Simulation summary

Zr2TiIr2RhIn3 [Amm2, #38] | DFT (r2SCAN) | energy relative to the composition-weighted average of Zr3Ir2RhIn3 and Ti3Ir2RhIn3 in their P-62m forms: 13.69 meV atom⁻¹